Sb₃AlAs₄ [P3m1] by r²SCAN (remark: doubtful: it relaxed to a cell whose proportions differ from the given one's by over 8%) -> calculated minimum direct band gap 0.744 eV
iodine monochloride [Cm] by HSE06+D3(BJ) -> calculated band gap 3.0 eV
Y₂ZnIn [Fm-3m], +0.5% biaxial strain in the (110) plane by r²SCAN -> calculated density 5.970 g/cm^3, ⟨d_NN⟩ 3.177 Å, shortest Y–neighbor distance in the first coordination shell 3.176 Å, maximum distance from Y to its first-shell neighbors 3.196 Å, strain perpendicular to the (110) plane -0.288 %
MoSi₄C₅ [P3m1] by r²SCAN -> near-Fermi-level density of states (DOS, window half-width ≈ 0.2 eV) 0.145 states/eV per atom
TaMoS₃Te [P3m1], +2% biaxial strain in the (0001) plane, other dimensions held by r2SCAN+D3(BJ) -> lowest Γ-point phonon frequency excluding acoustic modes (imaginary reported as negative) 23.14 1/cm
Ti₂CCl₂ [P-3m1] by r2SCAN+D3(BJ) -> formation energy from the elements -1.7 eV per atom
TiIrAuCu [Pmmm] by PET-OMAD-S (machine-learned potential) -> bulk modulus B 205 GPa
InAl2B2N5 [Imm2], +1.5% uniaxial strain along [001] by SOGGA11 -> E(ε) − E(0) 2.168 meV/atom, tension-positive uniaxial stress 5.209 GPa
ZnCd3STe3 [R3m] by HSE -> calculated band gap 1.1 eV
Cs₂CdZnP₂ [P-6m2] by DFT-LDA -> formation energy from the elements -0.4 eV per atom
NiAs-type MgSe [P63/mmc], +0.75% biaxial strain in the (0001) plane by MS0 -> E(ε) − E(0) 1.030 meV/atom, average in-plane stress (tensile positive) 1.147 GPa
NaSbSe2 [R-3m] by r²SCAN -> average volume per atom 26 Å³/atom
scandium oxyorthosilicate [Cmc2₁] by GGA-PBEsol -> calculated minimum direct band gap 4.120 eV
BaMnGa2Ge [P4/mmm] by N12 (remark: without LO-TO splitting) -> highest Γ-point phonon frequency 359 1/cm
Bi₃AlTe₆ [R3m] by DFT-LDA -> bulk modulus B 39 GPa
L10 iron platinum [P4/mmm], +1% uniaxial strain along [100] by HSE12s -> lowest Γ-point phonon frequency excluding acoustic modes (imaginary reported as negative) 160.5 1/cm